First-principles data

amorphous InGaZnO4 (cooled at 270 K/ps), In atom (neighbours O at 2.07, 2.12, 2.14 and 2.16 Å; nearest metal Zn at 2.96 Å; 2.42 Å from the defect) at an O vacancy (charge +1; the missing O was bonded to 1 In, 1 Ga and 2 Zn; nearest metals Ga at 1.7 Å, In at 2.4 Å, Zn at 2.4 Å, Zn at 2.9 Å and Zn at 3.4 Å) / LAK on r2SCAN geometries (remark: not checked against measurements; a learned potential made the glass; the structure isn't a minimum in HSE06; the isotropic part lacks core polarization; this form is never the stable one in HSE06) / isotropic ¹¹⁵In HFCC: 234 MHz / A_min(¹¹⁵In) (hyperfine principal value of smallest magnitude): 211 MHz / intermediate-magnitude principal value of the ¹¹⁵In hyperfine tensor: 213 MHz / ¹¹⁵In hyperfine coupling tensor principal component (largest in magnitude): 277 MHz